Compound	Space group	Case	Theory	Remark	Result
diamond cubic silicon	-	complex of a N substitutional and a N substitutional, charge 0, D3d symmetry, local vibrational mode: the 2nd highest of 2, shared by the defect's N and N, 2-fold degenerate	r²SCAN	-	5th largest fractional contribution to the mode kinetic energy among the 6 Si neighbours 1.83 Å away from the N of the defect 0.03; 6th largest fractional contribution to the mode kinetic energy among the 6 Si neighbours 1.83 Å away from the N of the defect 0.03
quartz (silica)	P3₂21	complex of a B-on-Si substitution and the H interstitial, charge +1, spin 1/2, about C1 symmetry, nucleus: O with 1 B at 1.41 Å and 1 Si at 1.65 Å, 2.24 Å from the atom with the most spin	PBEsol on HSE06 geometries	HSE06, which gave the structure, may spread the hole too far	Fermi contact hyperfine coupling a_iso of ¹⁷O -10.7 MHz; anisotropic part b of the ¹⁷O hyperfine interaction (A∥ = a_iso + 2b) -42.6 MHz; electric quadrupole interaction constant eQV_zz/h of O-17 6.25 MHz; spin density integrated over the atom's Voronoi cell 0.266 electrons
SiHBr₃(ads) → SiBr₃(ads) + H(ads) on hexagonal MoSi₂(101̄1) (Si termination)	-	-	r2SCAN+rVV10//rev-vdW-DF2	not checked against measurements; the surface itself rearranges	reaction energy E_rxn, non-interacting separate adsorbates -0.96 eV
AlN(101̄0) with all outermost Al and N atoms singly capped by F and H respectively	-	etch step *AlF + *N + HF(g) + HF(g) → *AlF-F + *N-H + HF(g) (HF splitting its H-F bond over AlF and N, with a second HF as the proton's relay), supercell cross-section 0.93 nm²	RPBE//r2SCAN+rVV10	not checked against measurements	simultaneous adsorption energy of both reactant molecules (below zero when bound) -0.32 eV; reaction energy from separated reactants to separated products 0.69 eV; reaction energy from separated reactants to adsorbed products 0.55 eV; energy required to desorb the volatile reaction product 0.14 eV
C + Co system (two neutral atoms in free space)	-	lowest state identified, atoms colliding head-on, vs. initial relative kinetic energy	scalar-relativistic ωB97M-V	not checked against measurements	turning-point distance for a collision energy of 1 eV 1.195 Å; turning-point distance for a collision energy of 3 eV 1.141 Å; turning-point distance for a collision energy of 10 eV 1.025 Å; turning-point distance for a collision energy of 30 eV 0.872 Å; turning-point distance for a collision energy of 100 eV 0.687 Å; turning-point distance for a collision energy of 300 eV 0.521 Å
amorphous InGaZnO4 of low density (4.75 g/cm³)	-	Zn atom (with a share of the trapped electrons; neighbours O at 1.92, 1.95 and 1.99 Å; nearest metal In at 2.68 Å; 1.59 Å from the defect) at an O vacancy (charge 0; the missing O was bonded to 1 In and 3 Zn; nearest metals Zn at 1.6 Å, In at 1.6 Å, Zn at 2.3 Å, Zn at 3.0 Å and Zn at 3.1 Å)	r2SCAN ΔSCF	not checked against measurements; a learned potential made the glass; includes a lasting rearrangement of the glass	ΔBE(Zn 2p) relative to the Zn mean in the defect-free film -0.34 eV
MoO₂Cl₂ on an aminated monoclinic HfO₂(001) slab with 3.8 bridging NH₂ and 3.8 bridging OH per nm²	-	molecular adsorption, coverage 0.95 nm⁻²	HSE06-D3//r2SCAN+rVV10	not checked against measurements; the surface is metastable, as it has a lower form	adsorption energy, defined as E(adsorbate/surface) − E(surface) − E(free adsorbate) -2.14 eV
the Σ35 (513)[11-2] symmetric tilt grain boundary in fcc Ag	-	-	r²SCAN	not checked against measurements	separation energy 1.74 J/m²
a-In-Ga-O (cation ratio In:Ga = 1:2)	-	O atom (neighbours Ga at 1.81 Å (which has 3 O), Ga at 2.04 Å (5 O), In at 2.19 Å (5 O); 2.83 Å from the defect) at an O vacancy (charge +1; the missing O was bonded to 4 Ga; nearest metals Ga at 1.9 Å, Ga at 2.3 Å, Ga at 2.3 Å, Ga at 2.4 Å and Ga at 3.2 Å)	HSE06 on r2SCAN geometries	a learned potential made the glass; this form is never the stable one in HSE06	integrated s spin density within the atom's PAW sphere 0.003 electrons; n_p↑ − n_p↓ within the atomic PAW sphere 0.064 electrons
amorphous In-Ga-Zn-O (In:Ga:Zn = 1:2:1)	-	In atom (neighbours O at 2.05, 2.14, 2.15, 2.18 and 2.35 Å; nearest metal Zn at 2.98 Å; 7.22 Å from the defect) at an O vacancy holding one H (charge 0; as H on metal; the missing O was bonded to 1 In, 1 Ga and 1 Zn; nearest metals In at 2.0 Å, Zn at 2.1 Å, Ga at 2.5 Å, Ga at 3.2 Å and Zn at 3.5 Å)	LAK on r2SCAN geometries	a learned potential made the glass; this form is never the stable one in HSE06	integrated s spin density within the atom's PAW sphere 0.001 electrons; n_p↑ − n_p↓ within the atomic PAW sphere 0.001 electrons; l = 2 spin population in the atom's PAW augmentation sphere 0.000 electrons
aqueous cleavage of the Si-O bond of Si(CH3)-O at a corner of the cage Si4O6, whose other corners bear H (a cluster model of a low-k organosilicate) by HF with H3O⁺	-	reactants plus 3 explicit H2O, preformed etchant complex conc. 1 M, associative mechanism	PBE0-D3(BJ)/SMD//B3LYP-D4	this method missed its lab check	ΔG‡(25 °C, largest rise from reactants or any earlier minimum) 75.8 kJ mol⁻¹; log10 of the reaction rate per bond in 1/s from the Eyring equation at 25 °C with the preassociated etchant complex at 1 M -0.5
gas-phase reaction SiMe2(OMe)2 → SiHMe2(OMe) + HCHO	-	-	CCSD(T)//PBE0-D3(BJ)	not checked against measurements	one-step enthalpic barrier at 298 K 307.3 kJ mol⁻¹
gaseous BiBr2⁻	-	triplet, anion of: bismuth dibromide	ωB97M-V//ωB97X-D3(BJ)	-	singlet energy relative to the triplet (without ZPE) 0.18 eV
MnP-type NiSi(010) carrying a lone Al adsorbate in every surface cell	-	simulation cell covering 114 Å² of surface	r²SCAN	-	d(Ni–Al), mean over bonds between added atoms and substrate 2.64 Å; d(Si–Al), mean over bonds between added atoms and substrate 2.56 Å
SiPh(OMe)3 adsorbed on bare W(110)	-	molecular adsorption, coverage 0.67 nm⁻²	r2SCAN+rVV10	-	q_ads (Bader, net) -1.39 e; Φ(with adsorbate) − Φ(without adsorbate) -1.52 eV
pristine Rh(111)	-	Cl atom (in ClSi; bonded to Si) of reacted SiH3Cl (split into ClSi (on Rh) and 3 × H (on Rh)), θ = 1.01 nm⁻²	RPBE ΔSCF on r2SCAN+rVV10 geometries	not checked against measurements; other products may be lower	Cl 2p3/2 binding energy plus the adsorbate-free surface's work function minus the 2p3/2 binding energy of Cl bonded to Si in gaseous SiH₃Cl -2.08 eV
one Mo atom on free-standing pristine monolayer 1H-MoS2, at 6% biaxial tension	-	where it lands, in a periodic sheet of 81 atoms	HSE06+rVV10 on r2SCAN+rVV10 geometries	the spin state depends on the k-mesh	E_HOMO − E_vac (atom side) -5.31 eV; ε_LUMO relative to E_vac on the atom's side -4.81 eV
wurtzite Al0.75Sc0.25N with compensating vacancies on 4.17% of the cation sites and compensating vacancies on 4.17% of the N sites	-	stress-free, one quasi-random Al34Sc12N46 cell, single domain	GGA-PBEsol	-	e33 2.93 C/m2; e31 -0.58 C/m2; e15 -0.18 C/m2; piezoelectric modulus e31,f of a laterally clamped film -2.65 C/m2
monoclinic P21/c ZrO₂ with 6.25% Si substitution on the cation sublattice and 1.56% uncompensated vacancies on the O sublattice	-	fully relaxed, single Zr₃₀Si₂O₆₃ SQS	r2SCAN+rVV10	not checked against measurements	ΔE relative to the polar Pca2_1 phase -25.4 meV per formula unit
w-GaN with Be at 12.5% of the metal sites and charge-balancing vacancies at 4.17% of the N sites	-	fully relaxed, single Ga₄₂Be₆N₄₆ SQS	r2SCAN+rVV10	-	mass density ρ 5.688 g/cm^3; ω_eff,⊥ of the polar phonons (⊥ c) 571 cm^-1; effective polar phonon frequency along c 547 cm^-1
amorphous In-Ga-Zn-O (In:Ga:Zn = 10:1:1)	-	In atom (bonded to 5 O; 2.09 Å from the defect) at an O vacancy (charge +2; the missing O was bonded to 4 In; nearest metals In at 2.1 Å, In at 2.3 Å, In at 2.7 Å, In at 2.9 Å and In at 3.2 Å)	LAK on r2SCAN geometries	such values missed their lab check, which had only other elements; a learned potential made the glass	¹¹⁵In nuclear quadrupole coupling constant (C_Q) 292 MHz
gaseous InCl(OH)2	-	name: chlorodihydroxoindium	ωB97M-V//ωB97X-D3(BJ)	-	E(cation//cation) − E(cation//neutral) -1.08 eV; energy change of the anion on relaxation from the neutral geometry -1.09 eV
O3 adsorbed on β-Si3N4(0001) with 6.0 F and 6.0 NH per nm²	-	coverage 0.67 per nm², intact	r2SCAN+rVV10	the gap nearly closes, so it's sensitive to the cell and method	min. d(H···O), H-bond with surface N-H as the donor 2.22 Å; largest Δd(O-O) on adsorption 0.011 Å
B2 MgAu	Pm-3m	r2SCAN structure	PBEsol + Boltzmann transport with a constant mean free path	the same calculation in r2SCAN missed its lab check	295 K ordinary Hall coeff. (low field, − for electrons, + for holes) -0.376 ×10⁻¹⁰ m³/C
gas-phase dissociative electron attachment e⁻ + Mg(thd)2 → Mg(thd)⁻ + thd	-	thd: 2,2,6,6-tetramethyl-3,5-heptanedionato	r2SCAN-D4//ωB97X-D3(BJ)	not checked against measurements	thermodynamic threshold energy at 0 K 4.86 eV
the aqueous cleavage of the Ge-Si bond of GeH(SiH3)F-SiH3 (a cluster model of SiGe) by OH⁻	-	3 further explicit waters, etchant at 1 mol/L, associative path	ωB97M-V/SMD//B3LYP-D4	this method missed its lab check; no saddle was found, so a constrained structure stands in for it	Gibbs energy of the second transition state relative to the separated reactants (Ge-O forms and Ge-Si breaks, 25 °C) 142.5 kJ/mol
dissociation of adsorbed PF₃ into PF₂* and F* on Al-terminated RuAl(100)	-	-	r2SCAN+rVV10//rev-vdW-DF2	the same calculation in rev-vdW-DF2 missed its lab check; an adsorbate has partly split; the saddle has no imaginary mode on a rigid slab	activation barrier relative to the adsorbed reactant 0.02 eV
SiH₃ adsorbate layer on the Si termination of ZrSi₂(021) (axis convention c < a < b)	-	cell cross-section 0.92 nm^2	optB88-vdW//rev-vdW-DF2	not checked against measurements	average formation energy per adsorbate at a coverage of 1.1 nm⁻², relative to gas-phase SiH₄ and H₂ -1.09 eV; average formation energy per adsorbate at a coverage of 2.2 nm⁻², relative to gas-phase SiH₄ and H₂ -1.03 eV; average formation energy per adsorbate at a coverage of 3.3 nm⁻², relative to gas-phase SiH₄ and H₂ -0.86 eV; average formation energy per adsorbate at a coverage of 4.4 nm⁻², relative to gas-phase SiH₄ and H₂ -0.79 eV; average formation energy per adsorbate at a coverage of 5.5 nm⁻², relative to gas-phase SiH₄ and H₂ -0.73 eV; average formation energy per adsorbate at a coverage of 6.6 nm⁻², relative to gas-phase SiH₄ and H₂ -0.65 eV
otherwise H-covered Si(110)	-	reaction F* + H* → HF(g) (recombinative desorption) at two bonded surface atoms (Si-F and Ge-H), 1.25 nm² cell	RPBE//r2SCAN+rVV10	not checked against measurements	reaction energy ΔE with the products at infinite separation 2.26 eV; reaction energy (to the adsorbed products, before desorption) 2.28 eV; energy cost of releasing the product molecule from the surface into the gas phase -0.03 eV
Al₂Y	Fd3̄m	-	PBEsol + defect scattering theory	not checked against measurements; this defect holds the excess only above a site fraction of about 5e-13 at 400 °C	Δρ_0 per at.% excess Y, Y_Al antisite-compensated, dilute limit 48.8 μΩ cm
aqueous conversion of [Co(C2H4NO2)2(H2O)2] (octahedral, quartet, ligand bound by 2 amine N and 2 carboxyl O) to [Co(C2H4NO2)2(H2O)3] (octahedral, quartet, ligand bound by 2 amine N and 1 carboxyl O)	-	balanced by liquid water; ligand, in any protonation state: glycinate	r2SCAN-D4/SMD//B3LYP-D4 with no outer waters	not checked against measurements	standard Gibbs energy change at 25 °C 24.9 kJ mol⁻¹
Mo(NH₃)F₂* rearrangement to Mo(NH₂)(HF)F* over Mo/N-terminated β-Mo₂N(001)	-	-	harmonic transition-state theory on RPBE//rev-vdW-DF2	-	log10 k_f(200 °C) in s⁻¹ 1.7; log10 k_f(300 °C) in s⁻¹ 3.5; log10 k_f(400 °C) in s⁻¹ 4.7; log₁₀ of the backward rate constant k_b (s⁻¹) at 300 °C 11.0